We ran PBEsol on the band of the twist of SiH2 bonded to N and O (one mode per cell) at the reacting site after the step O-SiMe3* + SiH2(NEt2)2 → O-SiH2(NEt2)* + SiMe3(NEt2) (earlier: SiMe3(NMe2) binds at O-H and loses NMe2 as HNMe2) on OH-terminated α-cristobalite SiO2(101) with 4.9 single Si-OH groups per nm² (cell area 1.6 nm²) (remark: such values missed their lab check in r2SCAN+rVV10; the product may have lower forms) and found that its ω_harm is 726 1/cm.